Computed values

Q: What does PET-OMat-S+D3(BJ) (machine-learned potential) give for MgZnAsI (space group R$\bar{3}$m, #166)?
A: The C$_{44}$ is 6.13 GPa and the Poisson's ratio (Voigt–Reuss–Hill average) is 0.282.